DFT results

DFT-PBEsol run on hexagonal Co6BSn2 (No. 189) finished: average volume per atom = 12.1 Å3/atom